The (11-20) surface of CsLuTe2 (space group P63/mmc) (11.0 Å film) was studied in HSE06, where its surface energy σ equals 0.37 J/m2.
Within HISS, the (100) surface of Mg2Au2Ag (space group P4/mbm) (11.2 Å film) (remark: doubtful: it includes the strain energy of another functional's geometry) is found to have a surface energy σ of 1.14 J/m2.
NiCrP (001) (space group Pnma) (6.7 Å film) was studied in optPBE-vdW (remark: not the ground state; doubtful: it includes the strain energy of another functional's geometry), where its surface energy σ equals 1.81 J/m2.
Bi2Pt (001) (space group Pnnm) (10.4 Å film) was studied in HSE06 (remark: doubtful: it includes the strain energy of another functional's geometry), where its surface energy σ equals 0.82 J/m2.